First-principles data

The (100) surface of In5P2As3 (C2) (14.2 Å film) was studied in HSE06 hybrid DFT, where its specific surface energy equals 0.88 J/m2.

the Ti$_4$CuZn(110) surface (P4/mmm, no. 123) (10.3 Å film) was studied in optPBE-vdW (remark: doubtful: it includes the strain energy of another functional's geometry), where its specific surface energy equals 1.99 J/m2.

The (10-10) surface of Al2GaB3N6 (P31m) (4.3 Å film) was studied in DFT-LDA (remark: doubtful: it includes the strain energy of another functional's geometry), where its specific surface energy equals 1.77 J/m2.

Within DFT (PBEsol), the YAsS(010) surface (Pnma, no. 62) (5.7 Å film) is found to have a specific surface energy of 1.45 J/m2.

Within PET-OMat-S (machine-learned potential), the BeAg2SnSe4(100) surface (No. 82) (5.9 Å thin film) is found to have a specific surface energy of 0.43 J/m2.

Within rev-vdW-DF2, the (10-10) surface of SrRuGe3 (P63/mmc) (10.6 Å film) (remark: doubtful: it includes the strain energy of another functional's geometry) is found to have a specific surface energy of 1.06 J/m2.

Within PET-OMat-S (machine-learned potential), the (001) surface of PdNi2Sn4 (C2/m) (15.2 Å film) is found to have a specific surface energy of 0.84 J/m2.

The (110) surface of Mg3Pd2In (P4/mmm) (8.7 Å film) was studied in HSE06 hybrid DFT (remark: doubtful: it includes the strain energy of another functional's geometry), where its specific surface energy equals 0.97 J/m2.